{"formula": "Cl₂GaI₂Y", "sg": "P1̄, #2", "case": "-2% biaxial strain in the (001) plane", "xc": "r2SCAN+rVV10", "hole effective mass (harmonic mean over directions) [mₑ]": 0.726, "ΔE vs. the undeformed cell [meV/atom]": 2.296, "half-trace of the in-plane stress tensor (compression negative) [GPa]": -0.527}
{"formula": "Ge₅In₂Sn₃Sr₄Zn₆", "sg": "Fmm2, #42", "case": "-1.5% biaxial strain in the (001) plane", "xc": "PBEsol", "cell volume per atom [Å3/atom]": 22.1}
{"formula": "Ag2SiTe3", "sg": "Imm2", "xc": "MS-B86bl", "cell volume per atom [Å3/atom]": 30.3}
{"formula": "Se₁₀Ti₄Zr", "sg": "P3̄m1, #164", "case": "on the lattice of ZrTi4S10", "xc": "rVV10", "elastic stiffness constant C33 [GPa]": 135.1, "elastic stiffness constant C44 [GPa]": 37.99, "isotropic Poisson ratio (VRH)": 0.273}